DFT (r2SCAN) predicts that Bi3CoO13Ru3 in Cm, #8 has a cell volume per atom of 12.8 Å3/atom.
DFT (r2SCAN) gives Au4Ti5N4 in P-3m1 a cell volume per atom of 12.6 Å3/atom.